1. V₂Ti₂O₇(010) surface (P1̄), 5.0 Å film: HSEsol magnetic moment 0.4 μB per atom
2. LuFeNO (P4/mmm), (110) surface, 4.6 Å film: TM magnetic moment 1.0 μB per atom
3. FeCoPd₄Ni₅ (Cm): optPBE-vdW magnetic moment 0.8 μB per atom
4. KSmS₂(112̄0) surface (R3̄m), 4.1 Å film: GGA-PBEsol magnetic moment 1.2 μB per atom
5. BaPbUCoO₆ (F4̄3m): OFR2 magnetic moment 0.1 μB per atom
6. Ti₄NiGe₃(101) surface (I4/mcm), 11.0 Å film: HISS magnetic moment 0.5 μB per atom
7. IrCo₂ (C2/m): PBEsol+SOC magnetic moment 1.0 μB per atom
8. IrCoGa₂ (P4/mmm): GGA-PBEsol magnetic moment 0.1 μB per atom